Computed values

r2SCAN predicts that ZnGaAsS in R3m has an E above hull of 40 meV atom⁻¹, a cohesive energy Ec of 3.21 eV atom⁻¹ and a ρ of 4.72 g cm⁻³.

r2SCAN gives MgSe2 in Pnnm (remark: without LO-TO splitting) a highest phonon wavenumber at q = 0 (without LO–TO splitting) of 279 1/cm.

r²SCAN+rVV10 predicts that Ca3AsP in P21/c (at T = 300 K) has a 50% thermal conductivity accumulation frequency at 100 nm grain size of 66 1/cm and a 90% thermal conductivity accumulation frequency at 100 nm grain size of 190 1/cm.

r²SCAN+U predicts that MgWF6 in R-3 has an average volume per atom of 13 Å³/atom.

r2SCAN gives Y2O3 in R-3c (at T = 600 K) a single-grain lattice thermal conductivity κl (a axis, 100 nm grain) of 4.4 W/mK, a lattice thermal conductivity along the b axis within a single 100 nm grain of 4.4 W/mK and an intragranular κ_lat along the c axis (grain size 100 nm) of 3.9 W/mK.

HSE06+SOC gives p-type carriers in BaO in P63/mmc a maximum power factor per unit relaxation time (PF/τ) at 300 K of 21 ×10¹⁰ W/(m K² s), a maximum power factor per unit relaxation time (PF/τ) at 600 K of 56 ×10¹⁰ W/(m K² s) and a maximum power factor per unit relaxation time (PF/τ) at 900 K of 81 ×10¹⁰ W/(m K² s).

r2SCAN gives BaLaGaO4 in P212121 (at T = 600 K) a lattice thermal conductivity κL of 1.3 W/mK, a lattice thermal conductivity κ_pure of isotopically pure material of 1.3 W/mK, a lattice contribution to the thermal conductivity with 100 nm grains of 1.2 W/mK, a lattice thermal diffusivity (D_lat) of 0.52 mm²/s, an isochoric heat capacity Cv of 2.56 MJ/(m³ K) and an anharmonic phonon line width in % of frequency (heat-capacity-weighted average) of 7.0.

r²SCAN+SOC predicts that p-type carriers in Al2Si2O7 in C2/c has a maximum power factor per unit relaxation time (PF/τ) at 300 K of 9.8 ×10¹⁰ W/(m K² s), a maximum power factor per unit relaxation time (PF/τ) at 600 K of 16 ×10¹⁰ W/(m K² s) and a maximum power factor per unit relaxation time (PF/τ) at 900 K of 17 ×10¹⁰ W/(m K² s).

r²SCAN and r²SCAN+rVV10 gives Ba3Hf2Se7 in I4/mmm a static dielectric constant κ of 47.

r2SCAN gives Sr2AgBiO6 in P21/c (remark: without LO-TO splitting) a highest phonon wavenumber at q = 0 (without LO–TO splitting) of 631 1/cm.

r²SCAN+rVV10 gives AgSn2As3 in Cc (at T = 600 K) a median heat-carrier MFP of 45 nm, a median speed of heat-carrying phonons of 1.8 km s⁻¹ and a median τph (heat carriers) of 21 ps.

r²SCAN+SOC predicts that p-type carriers in Li14P2O3N6 in P-3 has a maximum power factor per unit relaxation time (PF/τ) at 300 K of 34 ×10¹⁰ W/(m K² s), a maximum power factor per unit relaxation time (PF/τ) at 600 K of 44 ×10¹⁰ W/(m K² s) and a maximum power factor per unit relaxation time (PF/τ) at 900 K of 45 ×10¹⁰ W/(m K² s).